Simulation summary

When MoMnCoGa (space group F-43m) is calculated with DFT-PBEsol, the net moment is 0.23 μB/atom.